Calculated properties

Within ωB97M-V//ωB97X-D3(BJ), gaseous MoCl5(py) (name: pentachloro(pyridine)molybdenum) is found to have a Mo 4d contribution to the orbital occupied by the extra electron at the optimized anion geometry of 65 %, a Cl 3p contribution to the orbital occupied by the extra electron at the optimized anion geometry of 31 % and a r.m.s. radius of the attached electron's orbital in the geometry-optimised anion of 1.7 Å.
gaseous MoCl5(NiPr2) (name: pentachloro(diisopropylamido)molybdenum) was studied in ωB97M-V//ωB97X-D3(BJ), where its Mo 4d contribution to the orbital occupied by the extra electron at the optimized anion geometry equals 65 %, its Cl 3p contribution to the orbital occupied by the extra electron at the optimized anion geometry equals 29 % and its r.m.s. radius of the attached electron's orbital in the geometry-optimised anion equals 1.7 Å.